{"compound": "amorphous InGaZnO4", "system": "O atom (bonded to 3 In and 1 Zn; 2.80 Å from the defect) at an O vacancy holding two H (charge +2; as one H on metal and a hydroxyl; the missing O was bonded to 3 In and 1 Ga; nearest metals In at 2.1 Å, In at 2.2 Å, Ga at 2.3 Å, In at 2.4 Å and Ga at 3.4 Å)", "method": "r2SCAN meta-GGA", "remark": "not checked against measurements; a learned potential made the glass; without the cell's charged background, about 0.2 eV higher per unit of positive charge; with the core hole its sign may differ", "initial-state O 1s binding-energy shift (relative to its element's mean in the defect-free film) [eV]": 0.43, "initial-state O 1s binding-energy shift (relative to the same atom without the defect) [eV]": 0.30}